Calculated properties

formula & symmetry & system & theory & remark & volume [Å³/atom] \\
\hline
monoclinic Zr$_{2}$S$_{3}$ & C2/m, #12 & - & WC & - & 20 \\
monoclinic Mg$_{2}$CdPbSeTe$_{3}$ & Pm, #6 & - & r²SCAN & - & 34 \\
PdNiIn2 & P3m1 & - & PET-OMat-S (machine-learned potential) & - & 19 \\
orthorhombic MnGaB & Cmmm, #65 & - & PBEsol & - & 11 \\
monoclinic SrLaZn$_{2}$Si$_{2}$ & C2/c, #15 & - & r²SCAN & - & 23 \\
CdHgS2 & Pna21 & -0.75% biaxial strain in the (001) plane & r²SCAN & - & 26 \\
tetragonal AlIrLi$_{2}$ & I4/mmm, #139 & - & AM05 & - & 14 \\
tetragonal Sr$_{4}$ZnCdSi$_{4}$O$_{2}$S$_{12}$ & P$\bar{4}$, #81 & - & MACE-MPA-0 (machine-learned potential) & - & 23 \\
tetragonal Co$_{2}$Pt$_{2}$Ni$_{3}$Al$_{7}$ & P4/mmm, #123 & -1% biaxial strain in the (001) plane & SevenNet-0 (machine-learned potential) & - & 13 \\
Ta2Cr & I4/mmm & - & SevenNet-0 (machine-learned potential) & doubtful: it relaxed to a cell whose proportions differ from the given one's by over 8% & 16 \\
monoclinic PbH$_{4}$ & C2/c, #15 & at 2 GPa & r²SCAN+D3(BJ) & - & 12 \\
Ce2HfN2S2 & I4/mmm & - & PBEsol & - & 18 \\
CsGeO6Cl & P312 & -1.6% uniaxial strain along [11-20] & r²SCAN & - & 15 \\
cubic SbIr$_{7}$ & Fm$\bar{3}$m, #225 & - & PBEsol & - & 15 \\
tetragonal Cs$_{2}$K$_{3}$AuO$_{2}$Te & P$\bar{4}$m2, #115 & - & LDA & - & 31 \\
cubic krypton & Im$\bar{3}$m, #229 & - & SCAN+rVV10 & - & 43 \\
IrBi2 & C2/m, monoclinic & - & HSE06 & - & 26 \\
AgCu5 & R32 & - & HSE06 & - & 13 \\
orthorhombic lithium tetraselenophosphate & Pmn2$_{1}$, #31 & - & PET-MAD-S 1.6+D3(BJ) (machine-learned potential) & - & 22 \\
tetragonal Zr$_{5}$Ni$_{2}$Pd & P$\bar{4}$m2, #115 & - & r²SCAN & - & 18 \\
tetragonal Sr$_{2}$Ti$_{2}$P$_{2}$OF$_{2}$ & I4/mmm, #139 & - & r²SCAN & - & 17 \\
antiperovskite tetracobalt nitride & - & at 16 GPa & PBEsol & - & 9 \\
Pd2CuSn & Fm-3m & - & SevenNet-l3i5 (machine-learned potential) & - & 16 \\
Mg4Sc5Ni & P4/mmm & +2% uniaxial strain along [001] & MACE-MPA-0 (machine-learned potential) & - & 22 \\